r2SCAN+rVV10 predicts that the band of the O-H stretch of OH bonded to Si (one mode per cell) at the reacting site before the step Zr-O-H* + HfCl4 → Zr-O-HfCl3* + HCl (earlier: ZrCl4 binds at O-H and loses Cl as HCl, then H2O replaces the grafted group's Cl with OH, releasing HCl (three times)) on α-cristobalite SiO2(101) with 4.9 single silanols per nm² (1.6 nm² cell) (remark: such values missed their lab check in r2SCAN+rVV10) has a harmonic vibrational frequency of 3796 cm^-1, an anharmonic vibrational frequency in the Morse approximation of 3609 cm^-1 and a harmonic freq. (deuterated, H → D) of 2764 cm^-1. r2SCAN+rVV10 predicts that the band of the antisymmetric C-H stretch of CH3 bonded to N (the 3rd highest in wavenumber of 3 such; one mode per cell) at the reacting site after the step SiMe3(NMe2) → SiMe3* + NMe2* on β-Si₃N₄(0001) with no adsorbed species (simulation cell of 1.5 nm²) (remark: such values missed their lab check in r2SCAN+rVV10; the product may have lower forms) has a harmonic vibrational frequency of 3031 cm^-1, an anharmonic vibrational frequency in the Morse approximation of 2897 cm^-1 and a harmonic freq. (deuterated, H → D) of 2243 cm^-1. rev-vdW-DF2 predicts that the band of the Hf-O stretch of O bonded to Hf and Mo (mixed with the Mo-O stretch of O bonded to three Hf and Mo; Hf-O stretch of O bonded to two Hf and Mo; one mode per cell) at the reacting site after the step MoO2Cl2 → MoO2Cl* + Cl* on (-111)-oriented monoclinic HfO₂ with a bare surface (simulation cell of 1.3 nm²) (remark: such values missed their lab check in r2SCAN+rVV10; the product may have lower forms) has a harmonic vibrational frequency of 471 cm^-1. DFT (PBEsol) gives the band of the bend of CH bonded to two C and Ru (mixed with the bend of CH bonded to two C and two Ru; the 2nd highest in wavenumber of 6 such; one mode per cell) at the reacting site before the step C5H5* → C5H4* + H* (earlier: Cp is adsorbed alone) on bare Ru(0001) surface (simulation cell of 1.0 nm²) (remark: such values missed their lab check in r2SCAN+rVV10) a harmonic vibrational frequency of 1189 cm^-1. rev-vdW-DF2 predicts that the band of the umbrella of SnH3 bonded to Si (one mode per cell) at the reacting site after the step SnH4(g) → SnH3* + H* (at two bonded surface atoms (bare Si and bare Si)) on otherwise H-covered Si(110) (1.3 nm² cell) (remark: the product may have lower forms) has a harmonic vibrational frequency of 640 cm^-1. rev-vdW-DF2 gives the band of the umbrella of CH3 bonded to Si (2 modes per cell) at the reacting site after the step SiMe2(NMe2)2 → SiMe2(NMe2)* + NMe2* on clean alpha-Al₂O₃ (0001) (simulation cell of 1.4 nm²) (remark: such values missed their lab check in r2SCAN+rVV10; other bonds also changed, which the equation doesn't show; the product may have lower forms) an intensity-weighted mean harmonic frequency of 1249 cm^-1.